Calculated properties

Compound  Case  Functional  Remark  Change in vacuum level on adsorption (after minus before) [eV]
bare (0001) surface of α-Al₂O₃  intact adsorbed TiF4, adsorbed at an areal density of 0.73/nm²  r²SCAN on r²SCAN+rVV10 geometries  partly dissociated, with a bond stretched by over 18%  0.65
hydroxylated monoclinic ZrO₂(1̄11) surface (4.5 bridging OH/nm²)  reacted PCl3 (split into ClP (on O) and 2 × Cl (on Zr)), adsorbed at an areal density of 0.75/nm²  r²SCAN on r²SCAN+rVV10 geometries  other products may be lower  0.82
SiO₂(101) (α-cristobalite, single SiOH: 4.9 nm⁻²)  adsorbed product of the step O-H* + CrO2Cl2 → O-CrO2Cl* + HCl, adsorbed at an areal density of 0.61/nm²  r²SCAN on r²SCAN+rVV10 geometries  the product may have lower forms  -0.06
Si(100)-(2×1):F with F–Si–Si–F dimers  reacted Sn(NMe2)4 (split into C6H18FN3Sn (with F from the slab, with no bond to the surface) and C2H6N (on Si)), adsorbed at an areal density of 0.85/nm²  r²SCAN on r²SCAN+rVV10 geometries  other products may be lower  -1.37
F-terminated monoclinic HfO₂(001) (7.6 bridging F/nm²)  intact adsorbed BCl3, adsorbed at an areal density of 0.95/nm²  r²SCAN on r²SCAN+rVV10 geometries  one of several forms of this termination; the surface is metastable, as it has a lower form; partly dissociated, with a bond stretched by over 18%  0.86
unfunctionalized (101̄0) face of ZnO in the wurtzite structure  adsorbed product of the step ZnEt2 → ZnEt* + Et*, adsorbed at an areal density of 0.75/nm²  r²SCAN on r²SCAN+rVV10 geometries  the product may have lower forms  -0.28